DFT results

* Co (P63/mmc), Rh on Co's site at the basal ⟨a⟩ edge dislocation, Burgers vector 1/3⟨11-20⟩, line along ⟨1-100⟩, glide plane (0001), one defect per 8.7 Å of line: RPBE distance between Rh and its closest neighboring atom at the core 2.51 Å, net charge of Rh at the dislocation core from Löwdin population analysis -0.16 e, Hirshfeld-projected atomic moment of rhodium at the dislocation core 0.65 Bohr magnetons, core-centre distance of the minimum-energy site 4.3 Å, excess Voronoi volume of the lowest-energy site, evaluated in the undecorated dislocation core 6.7 %
* single Rh interstitial in bond-switching amorphous SiO2 of ordinary density, charge state +3, averaged over the lowest-energy site in each cell: r2SCAN (remark: this method missed its lab check; the glass is a bond-switching model) distance from Rh to its nearest neighbor 2.00 Å
* extra Rh atom in organosilicate glass (SiCOH), CH2 bridge fraction 25%, charge state +1, averaged over the lowest-energy site in each cell: r2SCAN (remark: this method missed its lab check; the glass is a bond-switching model) distance from Rh to its nearest neighbor 2.14 Å
* interstitially incorporated Rh in amorphous Hf2Si2O5N2, charge state 0, averaged over the lowest-energy site in each cell: r2SCAN (remark: this method missed its lab check; a learned potential made the glass) distance from Rh to its nearest neighbor 2.12 Å